NbWS2Se2, sheet, -0.75% biaxial strain in its plane
functional: DFT-PBEsol
density of states within about 0.2 eV of the Fermi energy: 0.556 states/eV per atom
strain energy Es: 1.858 meV per atom
mean in-plane stress (σxx + σyy)/2 (negative in compression): -1.144 N/m

MoPF in P-6m2
functional: LDA (VWN)
remark: doubtful
density of states within about 0.2 eV of the Fermi energy: 1.099 states/eV per atom

indium gallium aluminum selenide (InGa2AlSe6) in Cm, No. 8
functional: HSE06@PBE
calculated Eg: 1.0 eV

Fe-Pt-Ni compound Fe4PtNi5 in P2/m, No. 10, (100)-plane biaxial strain: -3%
functional: DFT-PBE
magnetic moment: 1.4 μB per atom

lithium aluminum gallium arsenide (Li2AlGa2As) in P3m1, No. 156, (10-10)-plane biaxial strain: +3%
functional: DFT-PBEsol
cell volume per atom: 19 Å³ per atom

LaPd2Si2 in I4/mmm, -0.75% biaxial strain in the (001) plane
functional: DFT-PBE
density of states within about 0.2 eV of the Fermi energy: 0.537 states/eV per atom
strain energy Es: 1.097 meV per atom
mean in-plane stress σ∥ (positive = tensile): -1.235 GPa

Rh-Ag-Cd compound RhAgCd2 in Fm-3m, No. 225
functional: DFT (LDA)
frequency of the lowest Γ-point optical mode (negative values denote imaginary frequencies): 130.8 cm^-1

Hf2ZrGeO8 in Cmmm
functional: DFT-PBEsol
me*: 0.68 m_e

Mg2Cd2SeTe3 in Fmm2, No. 42
functional: GLLB-SC
calculated minimum vertical band gap: 2.646 eV

cobalt tantalum nitride (CoTaN2) in P-6m2, No. 187
functional: DFT-PBE
mass per unit volume: 10.86 g/cm3
average nearest-neighbour interatomic distance: 2.169 Å
a-axis length: 2.953 Å
unit-cell parameter c: 5.424 Å
avg. NN distance at the Co site (6 neighbors): 2.198 Å

Li5TaO5 in C2/m, +1.5% uniaxial strain along [100], other dimensions held
functional: DFT-PBE
average nearest-neighbour interatomic distance: 1.984 Å
minimum distance from O to its nearest neighbors: 1.971 Å
maximum first-shell O–neighbour separation r_max: 2.161 Å

Ti-Co-Ni-Al compound TiCoNi2Al2 in Amm2, No. 38, -0.8% uniaxial strain parallel to [010]
functional: DFT-PBEsol
cell volume per atom: 12 Å³ per atom